Calculated properties

Sn$_3$S$_2$Se$_4$, neutral Va$_{Sn}$ defect (next to 1 S and 5 Se) in a sheet, simulation box of 27 atoms
functional: HSE06 hybrid DFT
remark: doubtful
ionization potential: 6.0 eV